First-principles data

[r2SCAN meta-GGA] Ag2Sb2MnSe6 (space group No. 12), on the lattice of Ag2Sb2MnS6: electronic DOS in a window of about ±0.4 eV centered on the Fermi energy = 0.329 states/eV per atom, spin polarisation in the vicinity of the Fermi level = 36.59 %, Hill-averaged shear modulus GH = 32.45 GPa, VRH-averaged elastic modulus E = 87.08 GPa, largest atomic spin magnetic moment = 4.150 μB, VRH Poisson's ratio = 0.342
[HSE06+D3(BJ)] C10H18Br2N4S2Sn (space group No. 2), at 0.5 GPa: calculated energy band gap = 4.55 eV
[r2SCAN meta-GGA] Hf5Cr (space group Cmmm): formation energy from the elements = 0.14 eV atom⁻¹
[BEEF-vdW] MgCd5S6 (space group C222): harmonic mean of the directional hole effective masses = 0.400 mₑ
[PET-OMat-S (machine-learned potential)] ZnBe3STe3 (space group No. 160): elastic stiffness c44 = 32.59 GPa, VRH Poisson's ratio = 0.238, aggregate compressional wave velocity VP = 4.688 km/s, transverse elastic wave velocity in the polycrystal = 2.747 km/s, elastic Debye temperature θD = 323.4 K
[DFT-LDA] InSbSiTe4, sheet, on the lattice of InSbGeTe4 (remark: doubtful): VBM depth below vacuum = 4.77 eV
[GGA-PBEsol] In2GeF6 (space group C2/m): atomic volume = 16.7 A^3/atom
[r2SCAN meta-GGA] Al3CoTi4 (space group No. 8), +1% biaxial strain in the (001) plane: electronic DOS in a window of about ±0.2 eV centered on the Fermi energy = 0.861 states/eV per atom, elastic strain energy = 1.641 meV per atom, average in-plane stress (tensile positive) = 1.756 GPa
[evGW0@r²SCAN] MgCd5STe5 (space group No. 25): calculated smallest valence-to-conduction band gap at the same k-point = 1.939 eV, median ħω of optical transitions = 5.580 eV
[r2SCAN meta-GGA] L21-AlNi2Ti, -1.6% biaxial strain in the (001) plane: electronic DOS in a window of about ±0.2 eV centered on the Fermi energy = 0.805 states/eV per atom, ⟨vF⟩ = 3.044 10⁵ m/s, elastic strain energy = 4.248 meV per atom, average in-plane stress (tensile positive) = -2.994 GPa
[SOGGA] C4H8N10O8 (space group No. 2) (remark: doubtful): harmonic mean of the directional hole effective masses = 7.058 mₑ
[HISS] Sr2PtZn3Ga4 (space group P-4m2): atomic volume = 20.3 A^3/atom
[HSE06 hybrid DFT] Sn3Pd8 (space group No. 12), +4.5% uniaxial strain along [100]: calculated energy band gap = 0.00 eV
[vdW-DF-cx] Mn2FeSi2 (space group No. 71), on the lattice of FeTi2Si2: electronic DOS in a window of about ±0.2 eV centered on the Fermi energy = 0.614 states/eV per atom, spin polarisation in the vicinity of the Fermi level = -26.67 %, largest atomic spin magnetic moment = 2.973 μB
[GGA-PBEsol] MnLi2GeSe4 (space group No. 121) (remark: without LO-TO splitting): ω_max(Γ) = 359 1/cm
[B1WC] Cs5AuO2Se (space group P4/mmm), on the lattice of Cs5AuO2Te: calculated smallest valence-to-conduction band gap at the same k-point = 2.386 eV, median ħω of optical transitions = 7.530 eV